r2SCAN meta-GGA predicts that Ag2BeCl4 (I-42m) has a ΔEf of -1.04 eV atom⁻¹.
PET-MAD-S 1.6 (machine-learned potential) gives Zr4Hf2S3 (P-1) a ΔEf of -1.25 eV atom⁻¹.
MACE-MPA-0 (machine-learned potential) gives Fe9Y2La (R-3m) a ΔEf of -0.02 eV atom⁻¹.
AM05 predicts that Sn3Co2Fe2Cu2Ge (Pmm2) (remark: doubtful: it includes the strain energy of another functional's geometry) has a ΔEf of -0.10 eV atom⁻¹.
SCAN+rVV10 gives MnAlSi (Pnma) (remark: doubtful: it includes the strain energy of another functional's geometry) a ΔEf of -0.32 eV atom⁻¹.
PET-OMAD-S (machine-learned potential) predicts that AuPtHf2 (P21/m) has a ΔEf of -0.84 eV atom⁻¹.
r2SCAN meta-GGA predicts that CoZnAg4Ba4O4Se4 (Cmmm) has a ΔEf of -1.54 eV atom⁻¹.
GGA-PBEsol predicts that BaRhB (P4/nmm) has a ΔEf of -0.41 eV atom⁻¹.
PET-OMat-S (machine-learned potential) predicts that UCs2I5Br (I4mm) has a ΔEf of -1.43 eV atom⁻¹.
vdW-DF-C09 predicts that Ir5Co9 (P3m1) (remark: doubtful: it includes the strain energy of another functional's geometry) has a ΔEf of 0.06 eV atom⁻¹.
HSE06 hybrid DFT predicts that scandium nickel borocarbide (ScNi2B2C) (I4/mmm) (remark: doubtful: it includes the strain energy of another functional's geometry) has a ΔEf of -0.49 eV atom⁻¹.
GGA-PBEsol gives TaCo (P63/mmc) a ΔEf of -0.25 eV atom⁻¹.
DFT-LDA predicts that CoIrNb (P63/mmc) (remark: doubtful: it includes the strain energy of another functional's geometry) has a ΔEf of -0.42 eV atom⁻¹.
vdW-DF-cx gives Ti2Pt3 (Cmcm) (remark: doubtful: it includes the strain energy of another functional's geometry) a ΔEf of -0.96 eV atom⁻¹.
rVV10 predicts that a two-dimensional (2D) nanosheet of Pt2ZrSe4Te2 (Cm) (1-layer) has a ΔEf of -0.46 eV atom⁻¹.
r²SCAN+D3(BJ) predicts that Y2GeCl2 (R-3m) has a ΔEf of -1.97 eV atom⁻¹.